First-principles data

An H atom (of a hydroxyl; nearest O at 0.969 and 2.49 Å; its O has Ga at 1.87 Å (which has 4 O), Zn at 2.01 Å (4 O)) at interstitial H (charge -1; as a hydroxyl; nearest metals Ga at 2.4 Å, Zn at 2.5 Å, Zn at 2.9 Å, Zn at 2.9 Å and Ga at 3.1 Å) in non-crystalline InGaZnO4 formed by cooling at 3 kelvin per picosecond was studied in LAK on r²SCAN geometries (remark: such values missed their lab check, which had only other elements; a learned potential made the glass; metals trap two of the electrons, and in HSE06 such forms are almost never as stable as charge +1), where its quadrupole coupling C_Q of ²H equals 0.292 MHz and its field-gradient asymmetry η equals 0.06.